Simulation summary

A sheet of GaN was studied in PET-OMat-S (machine-learned potential), where its largest normal-mode wavenumber at the simulation cell's Brillouin-zone center equals 795.9 1/cm. alpha-MnS (space group Fm-3m) was studied in revPBE (remark: not the ground state), where its total magnetic moment per atom equals 2.31 μ_B/atom. The (111) surface of bcc Fe (space group Im-3m) (4.1 Å film) was studied in GGA-PBEsol (remark: doubtful: it includes the strain energy of another functional's geometry), where its E_surf equals 3.29 J/m². Measurements on Fe (δ, Im-3m) find a mean surface energy of 2.08 J/m² (solid at melting point). Within GGA-PBE, NaCuAs (space group P6₃/mmc, hexagonal) (remark: doubtful) is found to have a density of states within about 0.4 eV of the Fermi energy of 0.522 states/eV per atom.